Calculated properties

## TiNbMn3Fe in Cmc2_1, No. 36
LDA results
mean Mn–neighbor distance (6 nearest neighbors): 2.343 Å

## MnInV2O8 in C2/m
LDA results
mean Mn–neighbor distance (6 nearest neighbors): 1.961 Å
mean In–neighbor distance (6 nearest neighbors): 2.140 Å